{"compound": "reaction CH3C(CH3)CHC(CH3)CH3* → Hdmpd* + H* on Ru(10-11)", "system": "Hdmpd: 2,4-dimethyl-1,3-pentadiene", "method": "rev-vdW-DF2", "breaking C-H bond distance at the TS [Å]": 1.39, "imaginary frequency of the transition state (magnitude, rigid slab) [cm⁻¹]": 577, "Bader charge on the adsorbate in the transition state (net) [e]": -0.29, "zero-point energy correction to the forward activation energy [eV]": -0.08}